Calculated properties

Q: What does G0W0@ωB97X-D3(BJ)//ωB97X-D3(BJ) give for gaseous Al(acac) (name: (acetylacetonato)aluminium) (remark: not checked against measurements)?
A: The binding energy of occupied level 8 (counted from the highest, with levels of like energy grouped) is 14.9 eV, the binding energy of occupied level 9 (counted from the highest, with levels of like energy grouped) is 14.9 eV, the binding energy of occupied level 10 (counted from the highest, with levels of like energy grouped) is 15.2 eV, the binding energy of occupied level 11 (counted from the highest, with levels of like energy grouped) is 15.4 eV, the binding energy of occupied level 12 (counted from the highest, with levels of like energy grouped) is 15.8 eV and the binding energy of occupied level 13 (counted from the highest, with levels of like energy grouped) is 16.9 eV.

Q: What does G0W0@ωB97X-D3(BJ)//ωB97X-D3(BJ) give for gaseous MgCl(OSiMe3) (name: chloro(trimethylsiloxo)magnesium) (remark: not checked against measurements)?
A: The binding energy of occupied level 8 (counted from the highest, with levels of like energy grouped) is 14.3 eV, the binding energy of occupied level 9 (counted from the highest, with levels of like energy grouped) is 16.1 eV, the binding energy of occupied level 10 (counted from the highest, with levels of like energy grouped) is 21.9 eV, the binding energy of occupied level 11 (counted from the highest, with levels of like energy grouped) is 22.7 eV, the binding energy of occupied level 12 (counted from the highest, with levels of like energy grouped) is 24.2 eV and the binding energy of occupied level 13 (counted from the highest, with levels of like energy grouped) is 28.7 eV.

Q: What does G0W0@ωB97X-D3(BJ)//ωB97X-D3(BJ) give for gaseous GaFCl2 (name: dichlorofluorogallium) (remark: not checked against measurements)?
A: The binding energy of occupied level 8 (counted from the highest, with levels of like energy grouped) is 17.2 eV, the binding energy of occupied level 9 (counted from the highest, with levels of like energy grouped) is 25.4 eV, the binding energy of occupied level 10 (counted from the highest, with levels of like energy grouped) is 25.9 eV, the binding energy of occupied level 11 (counted from the highest, with levels of like energy grouped) is 28.7 eV, the binding energy of occupied level 12 (counted from the highest, with levels of like energy grouped) is 28.7 eV and the binding energy of occupied level 13 (counted from the highest, with levels of like energy grouped) is 36.3 eV.

Q: What does G0W0@ωB97X-D3(BJ)//ωB97X-D3(BJ) give for gaseous GaMe2(GeH3) (name: (germyl)dimethylgallium) (remark: not checked against measurements)?
A: The binding energy of occupied level 8 (counted from the highest, with levels of like energy grouped) is 25.7 eV.

Task: estimate the G0W0@ωB97X-D3(BJ)//ωB97X-D3(BJ) result for gaseous SiBr2 (name: dibromosilylene) (remark: not checked against measurements).
Answer: binding energy of occupied level 8 (counted from the highest, with levels of like energy grouped) 24.1 eV and binding energy of occupied level 9 (counted from the highest, with levels of like energy grouped) 24.9 eV

Task: estimate the G0W0@ωB97X-D3(BJ)//ωB97X-D3(BJ) result for gaseous SnH3(CF3) (name: trihydrido(trifluoromethyl)tin) (remark: not checked against measurements).
Answer: binding energy of occupied level 8 (counted from the highest, with levels of like energy grouped) 19.8 eV, binding energy of occupied level 9 (counted from the highest, with levels of like energy grouped) 23.1 eV, binding energy of occupied level 10 (counted from the highest, with levels of like energy grouped) 37.8 eV and binding energy of occupied level 11 (counted from the highest, with levels of like energy grouped) 40.3 eV

Task: estimate the G0W0@ωB97X-D3(BJ)//ωB97X-D3(BJ) result for gaseous GaMe2(CH2tBu) (name: dimethyl(neopentyl)gallium) (remark: not checked against measurements).
Answer: binding energy of occupied level 8 (counted from the highest, with levels of like energy grouped) 14.0 eV, binding energy of occupied level 9 (counted from the highest, with levels of like energy grouped) 15.3 eV, binding energy of occupied level 10 (counted from the highest, with levels of like energy grouped) 17.7 eV, binding energy of occupied level 11 (counted from the highest, with levels of like energy grouped) 21.4 eV, binding energy of occupied level 12 (counted from the highest, with levels of like energy grouped) 21.9 eV and binding energy of occupied level 13 (counted from the highest, with levels of like energy grouped) 22.2 eV

Q: What does G0W0@ωB97X-D3(BJ)//ωB97X-D3(BJ) give for gaseous InEt2(hmds) (name: (bis(trimethylsilyl)amido)diethylindium (INCA-1)) (remark: not checked against measurements)?
A: The binding energy of occupied level 8 (counted from the highest, with levels of like energy grouped) is 12.3 eV, the binding energy of occupied level 9 (counted from the highest, with levels of like energy grouped) is 12.8 eV, the binding energy of occupied level 10 (counted from the highest, with levels of like energy grouped) is 13.3 eV, the binding energy of occupied level 11 (counted from the highest, with levels of like energy grouped) is 13.5 eV, the binding energy of occupied level 12 (counted from the highest, with levels of like energy grouped) is 13.9 eV and the binding energy of occupied level 13 (counted from the highest, with levels of like energy grouped) is 14.2 eV.